Within DFT-LDA, neutral V_C (site 2 of 4) in ordered Sn0.25Si0.75C [P3m1] (32 atoms/cell) (remark: doubtful) is found to have a total magnetization of the cell of 0.468 μ_B and a highest spin moment of any atom of 0.079 μ_B.

As_Te (site 3 of 3) in a sheet of ordered AlTe0.5Se0.5 (11.1% As doping) was studied in DFT (PBEsol), where its total magnetization of the cell equals 1 μ_B and its highest spin moment of any atom equals 0.169 μ_B.

N_O in ordered Hf0.5Zr0.5O2 [I4_1/a] (12.5% N doping) was studied in DFT (PBE), where its total magnetization of the cell equals 1 μ_B and its highest spin moment of any atom equals 0.518 μ_B.

Within r2SCAN+rVV10, neutral V_Mo (next to 6 S) in ordered Mo0.5W0.5S1.5Se0.5 [P3m1] (36 atoms/cell) (remark: doubtful: the moment doesn't fit the electron count, so bands are partly filled on this k-mesh) is found to have a total magnetization of the cell of 1.36 μ_B and a highest spin moment of any atom of 0.153 μ_B.

Within rSCAN, Ru_Co in B2 CoSi (1 of 16 replaced) (remark: doubtful) is found to have a total magnetization of the cell of 14.23 μ_B.

Within DFT (PBEsol), neutral V_N (site 4 of 6) in ordered Ga0.5Al0.5N [Cm] (36 atoms/cell) (remark: doubtful: the moment doesn't fit the electron count, so bands are partly filled on this k-mesh) is found to have a total magnetization of the cell of 0.558 μ_B and a highest spin moment of any atom of 0.019 μ_B.

As_Te (site 1 of 4) in ordered W0.75Mo0.25Te2 [P-6m2] (12.5% As doping) was studied in PBEsol0 (remark: doubtful: the cells may differ in a second way, such as a distortion that only some of them made, so their differences needn't come from the stated change), where its total magnetization of the cell equals 0.125 μ_B and its highest spin moment of any atom equals 0.061 μ_B.

Within AM05, Sb substituting for Si in beta-Si3N4 [P63/m] (1 in 18) is found to have a total magnetization of the cell of 1 μ_B and a highest spin moment of any atom of 0.220 μ_B.